First-principles data

ωB97X-D3(BJ) gives gaseous MoCp(CO)(NO)⁻ (doublet, anion of: carbonyl(cyclopentadienyl)(nitrosyl)molybdenum) a shortest centre–ligand Mo–C bond distance of 1.934 angstrom, a longest center-to-ligand Mo–C distance of 2.405 angstrom, an internuclear separation R(Mo–N) of 1.778 angstrom, an angle between the Mo–C bond and the Mo–Cp centroid vector of 124 degrees, a C–Mo–N angle of 90 degrees and a θ(Cp-Mo-N) of 146 degrees.

harmonic transition-state theory on rev-vdW-DF2 predicts that the transfer of one N(CH3)2 ligand from adsorbed Al(N(CH3)2)F2 to the Al-terminated γ-TiAl(110) surface to leave adsorbed AlF2 (remark: this method missed its lab check on barriers) has a log₁₀ of the forward rate constant k_f (s⁻¹) at 200 °C of 3.3, a log₁₀ of the forward rate constant k_f (s⁻¹) at 300 °C of 5.1, a log₁₀ of the forward rate constant k_f (s⁻¹) at 400 °C of 6.3, a log10 of the reverse rate coefficient in s⁻¹ per surface site at 300 °C, for unit coverages of the reacting species of 8.8 and a log10 of the reactive sticking coefficient at 300 °C of 0.0.

rev-vdW-DF2//r2SCAN+rVV10 gives the reaction [C2H6N]* + HfCl4 → Cl* + [C2H6N]HfCl3* at a full inhibitor layer of (dimethylamino)trimethylsilane (bound by SiMe3(NMe2) → SiC3H9* + C2H6N*; 0.8 per nm²) on clean, unfunctionalized surface of amorphous HfO2 (1.19 nm² periodic slab model) (remark: not checked against measurements; one patch of a glass that a learned potential made; other bonds change too) an overall energy change of reaction from isolated reactants to isolated products of -0.28 eV.

PW6B95-D3(BJ)//ωB97X-D3(BJ) predicts that an intermediate of the gas-phase ligand exchange Ni(CH2CHCH2)Cp + AlCl3 → NiCpCl + Al(CH2CHCH2)Cl2 (singlet, with both the old and the new bonds) (remark: not checked against measurements; spin-contaminated) has an enthalpy at 298 K with respect to the infinitely separated reactants of -88.0 kJ mol⁻¹.

ωB97M-V//ωB97X-D3(BJ) predicts that gaseous i-C3F7OCH3 (name: heptafluoroisopropyl methyl ether) (remark: not checked against measurements) has an AEA to a weakly bound anionic complex of fragments of 0.66 eV and a VDE of the anion (dissociated into weakly bound fragments) of 4.87 eV.

r2SCAN ΔSCF on r2SCAN+rVV10 geometries gives a Zr atom (in a molecule with no bond to the surface; bonded to 4 N) of intact adsorbed Zr(NEtMe)4 on OH-terminated amorphous SiO2 (4.1 OH nm⁻²) (surface concentration Γ = 0.69 nm⁻²) (remark: not checked against measurements; one small patch, and a learned potential made the glass; the surface is metastable, as it has a lower form; at best metastable, as a reacted form is lower; less sure for a transition metal in a compound) a core-level Zr 3d5/2 binding-energy shift (relative to Zr bonded to 4 N in gaseous Zr(NEtMe)4) of 0.85 eV, an initial-state part of the Zr 3d5/2 shift (relative to Zr bonded to 4 N in gaseous Zr(NEtMe)4) of 1.42 eV and a final-state (screening) part of the Zr 3d5/2 shift (relative to Zr bonded to 4 N in gaseous Zr(NEtMe)4) of -0.57 eV.

PBEsol gives the band of the Si-H stretch of SiH bonded to three Si (one mode per cell) at the reacting site after the step Si2H5* → SiH* + SiH4(g) (at two bonded surface atoms (Si-Si2H5 and Si-H)) on Si(110) surface with all other sites capped by H (slab model with a cell area of 1.3 nm²) (remark: the product may have lower forms) a ⟨d⟩ of the stretching bonds of 1.503 angstrom.

HSE06 (relaxed in HSE06) predicts that interstitial H in amorphous In-Ga-Zn oxide (In:Ga:Zn = 5:1:3) (remark: a learned potential made the glass; not checked against measurements; only 4 of 24 sites gave a value; in r2SCAN it would probably ionise first at some sites; a larger cell would probably lower r2SCAN's barrier at most sites) has a σ over sites of the lowest single-hop barrier for metal-bonded H to hydroxyl, charge -1 of 0.15 eV.

LAK on r2SCAN geometries predicts that an O atom (bonded to 3 In and 1 Ga; 3.26 Å from the defect) at interstitial H (charge +1; as a hydroxyl; nearest metals Zn at 2.5 Å, Zn at 2.5 Å, In at 2.6 Å, In at 2.8 Å and In at 3.1 Å) in amorphous InGaZnO4 (a-InGaZnO4) (remark: such values missed their lab check; a learned potential made the glass; includes a lasting rearrangement of the glass) has a ¹⁷O quadrupole coupling constant (C_Q) of 2.64 MHz.

r²SCAN gives beta-Ga2O3 (fourfold-coordinated O site) a minimum oxygen–gallium separation r_min of 1.87 angstrom, a radial force constant of the shortest O–Ga pair of 10.5 eV/Å², a distance between O and its 2nd closest neighboring Ga atom of 2.01 angstrom, an O–Ga stretching force constant for the 2nd nearest Ga atom of 3.3 eV/Å², an O–Ga distance (3rd to 4th nearest Ga atoms) of 2.08 angstrom and an O–Ga bond-stretching force constant k (3rd–4th closest Ga atoms) of 1.2 eV/Å².

LAK on r2SCAN geometries predicts that a Ga atom (bonded to 5 O at 1.84 to 2.22 Å) in amorphous In-Ga-Zn-O (In:Ga:Zn = 1:2:1) (melt-quench model no. 3, without defects) (remark: such values missed their lab check; a learned potential made the glass) has a ⁷¹Ga NMR quadrupolar coupling parameter C_Q of 18.2 MHz.

RPBE predicts that Co at the [1-100](11-21) STGB in hcp Ru (tilt axis [1-100], boundary plane (11-21)) (solute concentration at the boundary of 1 atom/0.84 nm²) (remark: only its sign in r2SCAN was checked against measurements) has a Rice-Wang strengthening energy per solute atom (positive = strengthening, negative = embrittling), solute in its most stable site on either fracture surface of -0.33 eV.